Crystal & Space group & Method & Mean Bader charge (Fr) [e] & Mean Bader charge (H) [e] & Mean Bader charge (S) [e] \\
\hline
FrSH & I4/m & r2SCAN+rVV10 & 0.82 & -0.07 & -0.75 \\